DFT results

According to ωB97M-V/SMD//B3LYP-D4 with no outer waters, [Sc(C₄H₅O₆)(H₂O)₆]²⁺ in aqueous solution (dodecahedral, singlet, ligand bound by 1 alcohol OH and 1 carboxyl O, protonated at alcohol O, carboxyl O and coordinated alcohol O; ligand, in any protonation state: L-tartrate) has a Wiberg bond order of the Sc–O(carboxyl) bond of 0.46, a Wiberg bond index between Sc and the ligand's alcohol OH of 0.29, a smallest Wiberg bond order among the Sc–OH2 bonds of 0.27 and a largest Sc–water Wiberg bond order of 0.33.